First-principles data

formula	symmetry	system	theory	remark	result
Al3InN4	P3m1	-	GGA-PBEsol	-	atomic volume 11.6 A^3/atom
Sn2GeSi5	P3m1	-	SCAN	-	ΔH_f 0.18 eV atom⁻¹
LiO8	F222	-	HSEsol	-	calculated electronic band gap 0.00 eV
CsAgAlF6	C2	on the lattice of RbAgAlF6	SevenNet-l3i5 (machine-learned potential)	doubtful	lowest optical-branch frequency at the BZ center (negative for an imaginary mode) 45.53 cm⁻¹
SnHgAg2STe3	Cm	-	PET-OMat-S (machine-learned potential)	-	bulk modulus B 37 GPa
InZn2Sr	F-43m	-	HSE06	-	calculated electronic band gap 0.00 eV
SnAlPt	F-43m	-	HSE06	-	D(E) averaged from about 0.2 eV below to about 0.2 eV above E_F 0.288 states/eV per atom; mean Fermi velocity ⟨v_F⟩ 11.48 10⁵ m/s; Hill shear modulus 39.19 GPa; polycrystalline Young's modulus (Hill) 107.0 GPa; elastic tensor component C11 177.2 GPa; elastic tensor component C12 109.8 GPa
SnGaCu	F-43m	-	GGA-PBEsol	without LO-TO splitting	highest optical phonon frequency at Γ 168 cm⁻¹
Zn2Au3Ta	P4/mmm	-	r²SCAN	-	theoretical density 15.42 g/cc; mean NN distance 2.772 Å; cell parameter a 2.962 Å; c-axis lattice parameter 11.08 Å; average Au-site bond length (first coordination sphere) 2.922 Å
Pb5Sn3O12	P1	+1% biaxial strain in the (001) plane	MACE-MPA-0 (machine-learned potential)	-	strain energy 1.398 meV/atom; direction-averaged in-plane stress σ_ip (positive for tension) 1.420 GPa
ZrHfCoFeMn2Si4	P2	-	r²SCAN	-	calculated electronic band gap 0.00 eV
MoTaSi	Cmcm	-	AM05	-	D(E) averaged from about 0.2 eV below to about 0.2 eV above E_F 0.503 states/eV per atom